DFT results

Task: estimate the PET-OMat-S (machine-learned potential) result for Ag2CuSn [Pmn21].
Answer: bulk modulus 81 GPa

Task: estimate the DFT-PBEsol result for Na [Im-3m].
Answer: bulk modulus 8 GPa
When it is measured, the bulk modulus is 6.6 GPa (single crystal, 299 K, from single-crystal elastic constants).